DFT results

compound & symmetry & case & method & remark & CBM effective mass [m_e] \\
\hline
orthorhombic Si$_{2}$GeO$_{6}$ & C222, no. 21 & -1% biaxial strain in the (010) plane & PBE+D3(BJ) & - & 0.55 \\
orthorhombic LiAgCl$_{2}$ & Pmn2$_{1}$, no. 31 & - & PW91 & - & 0.44 \\
rhombohedral Li$_{8}$ZrO$_{6}$ & R-3, no. 148 & - & mBJ & doubtful & 3.44 \\
rhombohedral LaInSc$_{2}$O$_{6}$ & R32, no. 155 & - & DFT (PBE) & - & 0.48 \\
B2PN & - & sheet, +1.6% uniaxial strain along a shortest lattice vector, other dimensions held & GFN1-xTB (tight binding) & - & 0.57 \\
scheelite-type yttrium orthovanadate & I4$_{1}$/a, no. 88 & - & RPBE & doubtful & 3.13 \\
Se3Cl2 & P21/c & -2.4% uniaxial strain along [100] & SCAN & - & 0.81 \\
Cd2SnGeO6 & R3 & -1% biaxial strain in the (0001) plane & PBE+D3+SOC & - & 0.14 \\
GePb2O6 & C222 & - & DFT (PBE) & - & 0.34 \\
tetragonal Ga$_{6}$P$_{5}$As & P-4m2, no. 115 & - & GLLB-SC & doubtful & 0.32 \\
Pb2HfTiO6 & Pmm2 & - & LAK & doubtful & 1.32 \\
trigonal Ga$_{3}$P$_{2}$As & P3m1, no. 156 & - & DFT (PBEsol) & doubtful & 0.09 \\
monoclinic Mn$_{2}$YNbO$_{6}$ & Cc, no. 9 & - & DFT (r2SCAN) & doubtful & 3.34 \\
trigonal Pb$_{2}$ZnI$_{6}$ & P3m1, no. 156 & - & PBE+D3(BJ) & - & 0.58 \\
tetragonal InHF$_{2}$ & P4/mmm, no. 123 & -0.8% biaxial strain in the (001) plane & DFT (PBE) & - & 0.29 \\
HfSSe & P3m1 & - & PBE+D3(BJ) & - & 0.50 \\